First-principles data

crystal & space group & case & theory & result \\
\hline
tetragonal SrLa$_2$S$_2$F$_4$ & I4/mmm, tetragonal & -0.5% biaxial strain in the (001) plane & hybrid DFT (HSE06) & lattice constant a 4.034 Å; lattice constant c 19.88 Å; density 5.191 g/cm³; mean distance to the nearest neighbour 2.608 Å; shortest distance from S to its first shell of neighbours 2.926 Å; longest distance from S to its first shell of neighbours 3.191 Å \\
tetragonal MgVSi & P4/nmm, tetragonal & at 4 GPa & DFT (r2SCAN) & lattice constant a 3.754 Å; lattice constant c 6.650 Å; density 3.661 g/cm³; mean distance to the nearest neighbour 2.570 Å; mean distance from the Si site to its 9 nearest neighbours 2.625 Å \\
trigonal W$_3$VSi$_2$C$_6$ & P3m1, trigonal & - & DFT (r2SCAN) & lattice constant a 3.113 Å; lattice constant c 16.80 Å; density 8.605 g/cm³; mean distance to the nearest neighbour 1.947 Å; shortest distance from Si to its first shell of neighbours 1.881 Å; longest distance from Si to its first shell of neighbours 1.958 Å \\
orthorhombic PdTe$_5$ & Cmmm, orthorhombic & at 1.5 GPa & r2SCAN+rVV10 & lattice constant a 4.039 Å; lattice constant b 14.24 Å; lattice constant c 5.928 Å; density 7.249 g/cm³; mean distance to the nearest neighbour 2.850 Å; mean distance from the Pd site to its 6 nearest neighbours 2.801 Å \\